Simulation summary

| formula | space group | case | functional | remark | result | observed |
|---|---|---|---|---|---|---|
| F6 K2 Pd1 | Fm-3m | - | DD-PBE0 | - | theoretical lowest direct band-gap energy E<sub>dir</sub> 7.827 eV | - |
| S3 Sr1 | Aea2 | - | B3LYP | - | theoretical lowest direct band-gap energy E<sub>dir</sub> 2.606 eV | - |
| Cd2 Hg3 S2 Te3 | Cm | - | mBJ | - | theoretical lowest direct band-gap energy E<sub>dir</sub> 0.427 eV | - |
| C2H2N4O12 | P21/c | -1.2% biaxial strain in the (010) plane | r2SCAN+D3(BJ) | - | theoretical lowest direct band-gap energy E<sub>dir</sub> 4.500 eV | - |
| Cs3 I4 K1 | Cmmm | in the unit cell of KTl<sub>3</sub>I<sub>4</sub> | DFT-LDA | - | theoretical lowest direct band-gap energy E<sub>dir</sub> 3.344 eV | - |
| Ca2Ga2O5 | Ima2 | - | HSE | - | theoretical lowest direct band-gap energy E<sub>dir</sub> 3.969 eV | - |
| Ca4 O5 S3 Sn2 | Pm | - | SCAN+rVV10 | - | theoretical lowest direct band-gap energy E<sub>dir</sub> 1.185 eV | - |
| Mg1 S6 Zn5 | C222 | -3% axial strain along [001] at fixed cross-section | evGW0@PBEsol | - | theoretical lowest direct band-gap energy E<sub>dir</sub> 3.816 eV; median photon energy hν for optical transitions 7.942 eV | - |
| Li5 P1 Te1 | P4/mmm | - | OFR2 | - | theoretical lowest direct band-gap energy E<sub>dir</sub> 1.873 eV | - |
| Sb2 Sn1 Zn1 | I-42d | ε<sub>biax</sub> = -3% in the (110) plane, all other strains zero | HSE | - | theoretical lowest direct band-gap energy E<sub>dir</sub> 0.701 eV; strain energy 21.87 meV per atom; mean in-plane normal stress in the tension-positive convention -3.929 GPa | unstrained Sb2 Sn1 Zn1 (chalcopyrite, I-42d): band gap = 0.4 eV |
| Br1 Cl2 Rb3 | P-3m1 | - | PBEsol+D3 | - | theoretical lowest direct band-gap energy E<sub>dir</sub> 4.543 eV | - |
| černýite (Cu<sub>2</sub>CdSnS<sub>4</sub>) | - | +1% [110] uniaxial strain | AM05 | doubtful: the gap is so narrow that the bands may be crossed or inverted | theoretical lowest direct band-gap energy E<sub>dir</sub> 0.058 eV | unstrained Cu2CdSnS4 (stannite, I-42m): band gap = 1.29 eV (direct) |